{"compound": "Al4InSbAs4", "space_group": "R3m", "method": "HSEsol+SOC", "volume [Å^3/atom]": 24.7}
{"compound": "Ag2RhZr", "space_group": "I4/mmm", "method": "r2SCAN", "lattice constant a [angstrom]": 3.841, "unit-cell parameter c [angstrom]": 9.199, "ρ [g/cc]": 10.03, "mean distance to the closest neighbouring atom [angstrom]": 2.716}